Task: estimate the rVV10 result for SiNH$_6$F [R3m, #160].
Answer: average volume per atom 10 Å^3/atom